amorphous InGaZnO4, O atom (bonded to 2 In and 1 Ga; 2.72 Å from the defect) at interstitial H (charge -1; as a hydroxyl; nearest metals Ga at 2.5 Å, Ga at 2.5 Å, Ga at 2.8 Å, Ga at 2.9 Å and In at 3.0 Å)
functional: r2SCAN
remark: not checked against measurements; a learned potential made the glass; metals trap two of the electrons, and in HSE06 such forms are almost never as stable as charge +1; includes a lasting rearrangement of the glass; without the cell's charged background, about 0.2 eV higher per unit of positive charge; with the core hole its sign may differ
initial-state O 1s binding-energy shift (relative to its element's mean in the defect-free film): -0.16 eV
initial-state O 1s binding-energy shift (relative to the same atom without the defect): -0.14 eV